We ran r²SCAN on CaZn<sub>2</sub>As<sub>2</sub> (space group P-3m1) (300 K) and found that its 100 × F<sub>cubic</sub>/F<sub>harmonic</sub> at classical thermal displacements is 23, its Γ<sub>4ph</sub> as a percentage of Γ<sub>total</sub> for heat-carrying phonons is 8 and its percentage of lattice thermal conductivity from wave-like tunnelling is 3. When holes in AgInGeTe<sub>4</sub> (space group I-4) is calculated with HSE06+SOC, the maximum PF/τ at 600 K with a Seebeck coefficient of at least 100 μV/K in magnitude is 18 ×10¹⁰ W/(m K² s). We ran r2SCAN+rVV10 on Cs3Tb2Br9 (space group R-3c) and found that its mean vibrational wavenumber of the Cs sublattice is 45 cm-1, its mean vibrational wavenumber of the Tb sublattice is 112 cm-1 and its mean vibrational wavenumber of the Br sublattice is 94 cm-1. When ordered Sr<sub>0.2</sub>Ca<sub>0.8</sub>O (space group C2/m) is calculated with r²SCAN, the mean vibrational wavenumber of the Sr sublattice is 161 cm-1, the mean vibrational wavenumber of the Ca sublattice is 231 cm-1 and the mean vibrational wavenumber of the O sublattice is 337 cm-1. When TiRuAl<sub>2</sub> (space group F-43m) is calculated with r²SCAN, the dimensionless Fröhlich coupling strength for electrons is 0.274, the polaron binding energy E<sub>pol</sub> (electron) is 9.4 meV, the effective mass of the electron polaron is 0.47 m₀, the hole polaron coupling constant (Froehlich alpha) is 0.312, the hole polaron binding energy is 11 meV and the h⁺ polaron eff. mass is 0.72 m₀. When Y4TeS3 (space group P63/mmc) is calculated with r²SCAN, the a-axis plasma energy is 2.9 eV and the Drude plasma energy ħω_p in the c direction is 1.6 eV. We ran r2SCAN+rVV10 on potassium disulfide (space group P-62m) and found that its 1D u<sub>rms</sub>(K) at 298 K is 0.147 Å and its 1D u<sub>rms</sub>(S) at 298 K is 0.142 Å. When BaCuN (space group C2/c) is calculated with HSE06+SOC, the Seebeck coefficient α (undoped, direction of maximum σ, T = 300 K) is -478 μV K⁻¹, the Seebeck coefficient α (undoped, direction of maximum σ, T = 600 K) is -328 μV K⁻¹, the Seebeck coefficient α (undoped, direction of maximum σ, T = 900 K) is -263 μV K⁻¹, the intrinsic S at room temperature along the principal axis with the second-largest σ is -634 μV K⁻¹, the intrinsic S at T = 600 K along the principal axis with the second-largest σ is -368 μV K⁻¹ and the intrinsic S at T = 900 K along the principal axis with the second-largest σ is -276 μV K⁻¹.